DFT results

NaBa₂O₆Cl (Fm3̄m, #225)
functional: PBEsol
lowest optical phonon frequency at Γ (imaginary shown as negative): 122.5 cm⁻¹
double refraction (ne − no): 0.000

C₁₈H₁₂ClN₃O₃ (P1̄, #2), at a pressure of 8 GPa
functional: rVV10
lowest optical phonon frequency at Γ (imaginary shown as negative): 36.96 cm⁻¹